Calculated properties

r2SCAN+rVV10 predicts that Ir_3/m-WO3(001) (clean surface) (energetically best arrangement flat on the substrate) has a closest Ir···Ir contact within the cluster of 2.33 Å, a shortest adsorbate–O(surface) distance of 1.91 Å, a cluster net charge from Bader analysis of 0.99 e, a sum of the Hirshfeld spin moments of the cluster atoms of 1.9 μB and a cluster–substrate binding energy excluding the relaxation of the detached cluster (positive = bound) of 5.72 eV.

r²SCAN predicts that Si substituting for Al at the coincidence interface of Al3Sc(111) with Si-terminated 3C-SiC(111) (A = 1.16 nm² per solute, coincidence lattice of 4:13 surface meshes, azimuthal rotation 13.9°, SiC strained by 4.1% and 4.1%) (remark: this method missed its lab check; an idealized interface, with no sites tried inside the SiC; the conductor would break within itself first) has a Rice-Wang change in work of separation per solute atom, solute on the Al3Sc fracture surface (negative if embrittling) of -0.13 eV and a change in work of separation per unit area, solute on the Al3Sc fracture surface of -0.02 J/m2.

r²SCAN predicts that I at a vacancy trap site in tungsten in Pm-3n (the lowest of the inequivalent W sites, equilibrium vacancy concentration, 1 bar each of HI and H2, compound formation suppressed) (remark: not checked against measurements) has a log10 of the iodine solubility (atoms per host atom) at 100 °C of -76.7, a log10 of the iodine solubility (atoms per host atom) at 400 °C of -44.9 and a log10 of the iodine solubility (atoms per host atom) at 800 °C of -30.0.

HSE gives V_Si near the interface of HfO2 over SiO2 on Si0.75Ge0.25(001) biaxially strained to Si (3.1 Å into Si0.75Ge0.25 from interface 1 (top (001) face of Si0.75Ge0.25, in contact with SiO2)) (remark: one site in one model; a metastable level; a nearby site is lower; a lower state of another sort isn't counted; this method missed its lab check) an E(0/-1) − E_V, with E_V of Si0.75Ge0.25 of 0.34 eV.

GGA-PBEsol gives polar Pca2₁ HfO2 containing Al on 12.5% of cation sites together with compensating O-site vacancies on 3.12% of O sites (film orientation (111), biaxial strain 0%, one Hf28Al4O62 SQS, switching path: uniform, polar ↔ spacer layer swap) (remark: not checked against measurements; a more distorted form of the stress-free polar phase is lower) a reaction energy of polarization switching, E_final − E_initial, without dopant rearrangement of -23.7 meV per formula unit and a P_s along c (ΔP/2) of 34.1 μC/cm².

HSE06 on r2SCAN geometries gives a Ga atom (bonded to 5 O; to 4 O without the defect; 3.36 Å from the defect) at an O vacancy with one H 3.6 Å away (charge -1; as H on metal; the missing O was bonded to 1 In and 2 Ga; the metals nearest to the vacant site are In at 1.5 Å, Ga at 1.7 Å, In at 2.5 Å, Ga at 3.0 Å and Ga at 3.3 Å) in amorphous indium gallium oxide with an atomic In:Ga ratio of 1:2 (remark: such values missed their lab check; a learned potential made the glass; metals trap two of the electrons, and in HSE06 such forms are almost never as stable as charge +1) a nuclear quadrupole coupling constant C_Q of ⁷¹Ga of -18.5 MHz.

PBEsol at r2SCAN's lattice predicts that the C-Ti pair (C_N–Ti_Al) in aluminum nitride (defect charge 0, point group C3v) has a C–Ti bond length at the defect of 1.899 Å.

transition-state theory on r2SCAN+rVV10 predicts that a single Ru adatom at a close-packed step of Pt(100) (remark: this method missed its lab check on barriers) has a per-path rate constant for adatom hopping on the terrace at 25 °C of 4.8e-10 s⁻¹, a per-path rate constant for adatom hopping on the terrace at 100 °C of 1.2e-05 s⁻¹, a per-path rate constant for adatom hopping on the terrace at 250 °C of 1.2 s⁻¹ and a per-path rate constant for adatom hopping on the terrace at 400 °C of 690 s⁻¹.